Simulation summary

Calculations on o-Ni$_{4}$B$_{3}$ with rev-vdW-DF2 yield a ΔE$_{f}$ of -0.3 eV atom⁻¹. In the lab, it shows a formation enthalpy of -179.1 kJ/mol (orthorhombic, 298 K).